Computed values

Task: estimate the PET-OMAD-S (machine-learned potential) result for tetragonal Ta3W2Cr3N4 in #99 (+2.4% isotropic strain within the (001) plane).
Answer: volume 11.5 Å³/atom

Task: estimate the DFT-PBE result for orthorhombic HfTiZr2S8 in #21 (+3% isotropic strain within the (100) plane).
Answer: volume 24.1 Å³/atom

Q: What does PBE+U give for orthorhombic Na4LuCrO5 in #63?
A: The magnetic moment is 0.27 μB/atom.

Task: estimate the LAK result for monoclinic MoCr3O8 in #10 (-2.4% strain applied along the [001] axis).
Answer: magnetic moment 0.62 μB/atom

Task: estimate the DFT-PBE result for RbWAs2F in P4/mmm.
Answer: volume 22.1 Å³/atom

Task: estimate the MACE-MPA-0 (machine-learned potential) result for monoclinic CuPdCo4Pt2 in #10 (remark: without LO-TO splitting).
Answer: highest zone-center phonon 243 cm-1

Q: What does GFN1-xTB (tight binding) give for orthorhombic TaMo3S8 in #44 (remark: doubtful: it relaxed to a cell whose proportions differ from the given one's by over 8%; without LO-TO splitting)?
A: The highest zone-center phonon is 408 cm-1.

Q: What does DFT-PBE give for rhombohedral CoNiSi4 in #166?
A: The volume is 13.0 Å³/atom.